We ran r2SCAN on tetragonal NbWIr6 (P4/mmm, no. 123) and found that its Ir–Ir nearest-neighbor distance is 2.71 Å, its d_NN(W–Ir) is 2.73 Å and its d_NN(Nb–Ir) is 2.75 Å.